DFT results

Formula & Symmetry & System & Theory & Remark & Result \\
\hline
tetragonal PbZnSbF & No. 129 & - & DFT-PBEsol & - & mean density of states in a window of roughly ±0.2 eV centred on E$_{F}$ 0.178 states/eV per atom \\
hexagonal InPbSb & No. 186 & - & r2SCAN+rVV10 & - & mean density of states in a window of roughly ±0.2 eV centred on E$_{F}$ 0.357 states/eV per atom \\
HfIrSi5 & P4/mmm & - & optB88-vdW & - & mean density of states in a window of roughly ±0.2 eV centred on E$_{F}$ 0.562 states/eV per atom \\
tetragonal Fe$_{4}$IrPdGe$_{2}$ & No. 115 & - & DFT-PBEsol & - & mean density of states in a window of roughly ±0.2 eV centred on E$_{F}$ 0.622 states/eV per atom; spin polarization P close to the Fermi level -45.99 %; highest spin moment of any atom 2.705 Bohr magnetons \\
tetragonal Mg$_{5}$Pd$_{4}$Pt & No. 123 & [100], [001] shear strain component = +3.38% & rVV10 & doubtful & mean density of states in a window of roughly ±0.2 eV centred on E$_{F}$ 0.277 states/eV per atom \\
TiSn$_{3}$Se$_{8}$ & - & 2D form, +1.5% in-plane uniaxial strain perpendicular to the shortest lattice vector & DFT-PBEsol & - & mean density of states in a window of roughly ±0.2 eV centred on E$_{F}$ 0.174 states/eV per atom; total energy per atom referenced to zero strain 1.467 meV/atom; in-plane uniaxial stress (+ tensile, − compressive) 0.772 N/m \\
LuPt2Al2 & P4/nmm & -2% uniaxial strain along [110] & DFT-PBEsol & - & mean density of states in a window of roughly ±0.2 eV centred on E$_{F}$ 0.455 states/eV per atom; total energy per atom referenced to zero strain 3.609 meV/atom; uniaxial stress σ (positive in tension) -3.457 GPa \\
tetragonal Ag$_{8}$Zr & No. 139 & - & DFT-r2SCAN & - & mean density of states in a window of roughly ±0.2 eV centred on E$_{F}$ 0.611 states/eV per atom \\